| formula | symmetry | method | result |
|---|---|---|---|
| CaMn2O4 | Fddd, No. 70 | r2SCAN with spin–orbit coupling | orbital moments (spins along c, Mn) -0.017 μB; orbital moments (spins along a, Mn) -0.001 μB |
| Ni4PtGa | Imma, No. 74 | r2SCAN with spin–orbit coupling | orbital moments (spins along b, Pt) 0.097 μB; orbital moments (spins along c, Pt) 0.082 μB |
| ScCoNiP2 | I-4m2 | r2SCAN with spin–orbit coupling | orbital moments (spins along c, Co) 0.041 μB; orbital moments (spins along c, Ni) 0.017 μB; orbital moments (spins along a, Co) 0.033 μB |
| TaMnCo | Imma, No. 74 | r2SCAN with spin–orbit coupling | orbital moments (spins along b, Mn) 0.005 μB; orbital moments (spins along c, Ta) -0.038 μB; orbital moments (spins along c, Mn) 0.004 μB; orbital moments (spins along c, Co) 0.100 μB |
| BaLa2IrO6(O2) | P2/m, No. 10 | r2SCAN with spin–orbit coupling | orbital moments (spins along [1 0 −0.07], Ir) -0.032 μB; orbital moments (spins along b, Ir) -0.002 μB |
| Sc3Fe8Zn | R3m, No. 160 | r2SCAN with spin–orbit coupling | orbital moments (spins along c, Zn) -0.003 μB; orbital moments (spins along a, Zn) -0.003 μB |
| Ba2SrRhO6 | Fm-3m | r2SCAN with spin–orbit coupling | orbital moments (spins along c, Rh) 0.011 μB; orbital moments (spins along c, O) 0.006 μB; orbital moments (spins along a, Rh) 0.012 μB; orbital moments (spins along a, O) 0.006 μB |
| Co2RuZnC | P4/mmm, No. 123 | r2SCAN with spin–orbit coupling | orbital moments (spins along c, Co) 0.040 μB |
| Ba3Mn2S7 | I4/mmm, No. 139 | r2SCAN with spin–orbit coupling | orbital moments (spins along c, Mn) 0.006 μB; orbital moments (spins along a, Mn) 0.004 μB |
| V6CrFe5 | Immm, No. 71 | r2SCAN with spin–orbit coupling | orbital moments (spins along b, Cr) -0.005 μB; orbital moments (spins along c, Cr) -0.006 μB |
| MnPd14Cu | P4/mmm, No. 123 | r2SCAN with spin–orbit coupling | orbital moments (spins along c, Mn) 0.014 μB; orbital moments (spins along a, Mn) 0.016 μB |
| LaIr2O6 | P-31m, No. 162 | r2SCAN with spin–orbit coupling | orbital moments (spins along c, O) 0.024 μB; orbital moments (spins along [1 −1 0], O) 0.028 μB |
| Y2NbCo2 | Immm | r2SCAN with spin–orbit coupling | orbital moments (spins along [1 0 0.10], Y) -0.004 μB; orbital moments (spins along [1 0 0.10], Co) 0.048 μB; orbital moments (spins along [−0.54 0 1], Y) -0.002 μB; orbital moments (spins along [−0.54 0 1], Co) 0.038 μB |
| VAu2 | Immm, No. 71 | r2SCAN with spin–orbit coupling | orbital moments (spins along [1 −0.03 0.76], V) 0.025 μB; orbital moments (spins along [−0.03 1 0.01], V) -0.018 μB |
| NiMnTe4 | P2/m, No. 10 | r2SCAN with spin–orbit coupling | orbital moments (spins along [1 0 0.21], Ni) 0.008 μB; orbital moments (spins along [1 0 0.21], Mn) 0.062 μB; orbital moments (spins along [−0.30 0 1], Ni) 0.006 μB; orbital moments (spins along [−0.30 0 1], Mn) 0.051 μB |
| V2CoGe | P2_1/m, No. 11 | r2SCAN with spin–orbit coupling | orbital moments (spins along [0.53 0 1], Co) 0.063 μB |
| Rb2NiMnS4 | Fddd, No. 70 | r2SCAN with spin–orbit coupling | orbital moments (spins along b, Mn) 0.003 μB; orbital moments (spins along a, Ni) 0.077 μB; orbital moments (spins along a, Mn) 0.006 μB |
| B2 MnRh | - | r2SCAN with spin–orbit coupling | orbital moments (spins along [1 −1 −1], Mn) 0.018 μB; orbital moments (spins along [1 −1 −1], Rh) -0.006 μB; orbital moments (spins along [110], Mn) 0.021 μB; orbital moments (spins along [110], Rh) 0.016 μB |
| SrFeCuAs2 | I-4m2, No. 119 | r2SCAN with spin–orbit coupling | orbital moments (spins along [1 −1 0], Fe) 0.068 μB; orbital moments (spins along [110], Fe) 0.067 μB |
| Tl2MnGeCl6 | R-3, No. 148 | r2SCAN with spin–orbit coupling | orbital moments (spins along [1 0.04 0.01], Mn) 0.005 μB; orbital moments (spins along [0.45 1 0.36], Mn) 0.005 μB |
| CoNi14Ir | Amm2 | r2SCAN with spin–orbit coupling | orbital moments (spins along a, Ir) 0.095 μB; orbital moments (spins along c, Ir) 0.096 μB |
| Sr3Mn2Cu2As4 | P-3m1, No. 164 | r2SCAN with spin–orbit coupling | orbital moments (spins along c, Mn) 0.006 μB; orbital moments (spins along a, Mn) 0.015 μB |
| FeNi2Pt6 | Fmmm, No. 69 | r2SCAN with spin–orbit coupling | orbital moments (spins along c, Fe) 0.065 μB; orbital moments (spins along c, Ni) -0.003 μB; orbital moments (spins along a, Fe) 0.070 μB; orbital moments (spins along a, Ni) 0.002 μB |
| EuAl2As2O7 | R32, No. 155 | r2SCAN with spin–orbit coupling | orbital moments (spins along c, Eu) -0.008 μB; orbital moments (spins along a, Eu) -0.005 μB |